{"compound": "columbite MnNb2O6", "method": "derived from Berry phases for the Born charges (r2SCAN+U)", "largest principal value of Z*(Nb) [e]": 7.11}